First-principles data

Calculations on Nb3Ru4Ni (I4/mmm) with PET-OMat-S (machine-learned potential) yield a lowest optical phonon at the zone centre (negative if imaginary) of -59.07 cm⁻¹.
With EAM (force field), we obtain for Pt5Al7 (Amm2) a volume of 15.3 Å³ per atom.
Calculations on In5Al3P4Sb4 (R3m) (+1.6% biaxial strain in the (0001) plane) with mBEEF yield a calculated band gap of 0.00 eV.
With DFT-r2SCAN, we obtain for 9R-BaSiO3 a volume of 11.8 Å³ per atom.
Calculations on CsNa2BiSe4 (I-42m) with DFT-PBEsol (remark: without LO-TO splitting) yield a top optical phonon of 205 cm⁻¹.
Calculations on C40 TaSi2 with DFT (LDA) yield a density of states within about 0.2 eV of the Fermi level of 0.369 states/eV per atom.
With r²SCAN+rVV10, we obtain for CuNi2InSb (P3m1) a volume of 15.6 Å³ per atom.
Calculations on Rb2Ag2ZrSe4 (C222) (at 2 GPa) with DFT-HSE06 yield a lattice constant a of 6.164 Å, a lattice constant b of 13.63 Å, a lattice constant c of 6.148 Å, a density of 5.105 g/cm³, a mean distance to the nearest neighbour of 2.784 Å and a shortest distance from Se to its first shell of neighbours of 2.534 Å.
Calculations on Pb3SnSeSTe2 (Pm) (Pm order with 40% unlike pairs) with vdW-DF3-opt1 (remark: doubtful: it includes the strain energy of another functional's geometry) yield an energy of formation of -0.45 eV per atom.
Calculations on Zr4N (Cmce) with MACE-MPA-0 (machine-learned potential) yield a volume of 19.4 Å³ per atom.
Calculations on TiRuFeAl (F-43m) with PBEsol+DMFT yield a largest lasting moment of a d shell in the paramagnet of 0.625 μB, a largest instantaneous moment of a d shell of 1.810 μB and a mass enhancement of the quasiparticles of 1.499.
With DFT-r2SCAN, we obtain for Ca2Nb2SnGe (Cmcm) (under uniaxial strain of +1% in the [010] direction) a volume of 23.7 Å³ per atom.
With DFT-PBEsol, we obtain for LiYbTe2 (Fd-3m) a mean electron mass of 0.32 electron masses.
Calculations on Mg4Pt3In (P4/mmm) with PET-OMat-S (machine-learned potential) yield an elastic constant C44 of 55.16 GPa, a Poisson's ratio (Hill average) of 0.313, a longitudinal speed of sound in a polycrystal of 3.963 km/s, a transverse speed of sound in a polycrystal of 2.070 km/s and an elastic Debye temperature of 266.8 K.
With DFT-HSE06, we obtain for AgGa5 (I4/mcm) a calculated band gap of 0.00 eV.
With DFT-PBEsol, we obtain for Ta2Zn (Fmmm) (+2% uniaxial strain along [010]) a density of states within about 0.2 eV of the Fermi level of 0.785 states/eV per atom, a mean Fermi velocity of 4.511 10⁵ m/s, an energy relative to the unstrained cell of 3.344 meV/atom and a uniaxial stress, positive in tension of 3.416 GPa.
Calculations on RbK5P2 (P3m1) with DFT-PBEsol yield a shear modulus (Hill average) of 6.94 GPa, a Young's modulus (Hill average) of 18.11 GPa, an elastic constant C11 of 26.22 GPa, an elastic constant C12 of 14.57 GPa and an elastic constant C13 of 5.90 GPa.
With DFT-PBEsol, we obtain for Rb2LiHoF6 (Fm-3m) a net moment of 0.40 μB per atom.
Calculations on CaNbNO2 (I4/mcm) with DFT-PBEsol yield a volume of 12.0 Å³ per atom.
With PET-OMat-S (machine-learned potential), we obtain for Mo2Co3Al (P63/mmc) an elastic Debye temperature of 529.8 K.
Calculations on Ag2Sn3Pb (Pn-3m) (using the Cu2Sn3Pb cell parameters) with DFT-r2SCAN (remark: doubtful) yield a density of states within about 0.4 eV of the Fermi level of 0.505 states/eV per atom.
Calculations on In4Se3S2 (C2/m) with PET-OMat-S (machine-learned potential) yield an energy of formation of -0.48 eV per atom.
Calculations on Hf3NiP (Cmcm) with PET-OMAD-S (machine-learned potential) (remark: without LO-TO splitting) yield a top optical phonon of 422 cm⁻¹.
Calculations on CdPb3S3Se (R3m) with DFT-r2SCAN yield a volume of 25.6 Å³ per atom.
With DFT-HSE06, we obtain for CdZn2SeTe2 (P3m1) a mean electron mass of 0.12 electron masses.
Calculations on SrZrFe4Ge4 (C2/m) with SCAN yield a net moment of 0.90 μB per atom.
With PET-OMAD-S (machine-learned potential), we obtain for Ta3AgAu (Fmm2) (atomic ordering with Fmm2 symmetry) an energy of formation of -0.04 eV per atom.
Calculations on NbPt3 (Pm-3m) with DFT-PBEsol (remark: without LO-TO splitting) yield a top optical phonon of 171 cm⁻¹.
Calculations on Zr2Nb2AlGa (I4mm) with DFT-PBEsol yield a density of states within about 0.4 eV of the Fermi level of 0.850 states/eV per atom and an energy relative to the P4/nmm order of 1.822 meV/atom.
With EAM (force field), we obtain for Ta2Al3Ti2 (R-3m) a lowest optical phonon at the zone centre (negative if imaginary) of 73.66 cm⁻¹.
With DFT-HSE06, we obtain for Y2CoPdC (P4/mmm) a calculated band gap of 0.00 eV.
With DFT-PBEsol, we obtain for Hg5S3Se2 (Cm) (under uniaxial strain of +0.8% in the [010] direction) an energy relative to the unstrained cell of 0.218 meV/atom and a uniaxial stress, positive in tension of 0.341 GPa.